DFT results

Crystal	Symmetry	System	Method	Remark	Result
GaTe	-	2D slab, in-plane strain: +2.4%, biaxial	HSE06	doubtful: the step to a band edge, which was taken from another method's bands, may not hold here	ionization potential 5.69 eV
SiC	Pmma	at the lattice parameters of GeC	rev-vdW-DF2	-	density of states within about 0.2 eV of the Fermi level 0.133 states/eV per atom
ordered Sn<sub>0.5</sub>Ge<sub>0.5</sub>O<sub>2</sub>	Cmmm	under +3.6% shear between [001] and [010]	rigid-ion Morse (force field)	-	lowest optical phonon at the zone centre (negative if imaginary) 158.1 cm⁻¹
Pb<sub>2</sub>BiNbO<sub>6</sub>	Pmm2	-	r2SCAN+rVV10	-	lattice constant a 3.925 Å; lattice constant b 7.927 Å; lattice constant c 5.325 Å; density 8.141 g/cm³; mean distance to the nearest neighbour 2.080 Å; shortest distance from Pb to its first shell of neighbours 2.316 Å
rock-salt ScAs	Fm-3m	-	MACE-MPA-0 (machine-learned potential)	-	bulk modulus 83 GPa
ordered In<sub>0.5</sub>Ga<sub>0.25</sub>Al<sub>0.25</sub>Sb	Pmm2	-	MACE-MPA-0 (machine-learned potential)	-	lowest optical phonon at the zone centre (negative if imaginary) 45.45 cm⁻¹
NbWTi2O8	Cm	-	r2SCAN	-	shortest distance from Ti to its first shell of neighbours 1.740 Å; longest distance from Ti to its first shell of neighbours 2.183 Å
ordered WS<sub>0.75</sub>Se<sub>1.25</sub>	Pm	under +1.2% shear between [010] and [001]	PBE+D3(BJ)	-	hole mass (harmonic mean over directions) 0.747 m_e; energy relative to the unstrained cell 0.201 meV/atom; shear stress 0.278 GPa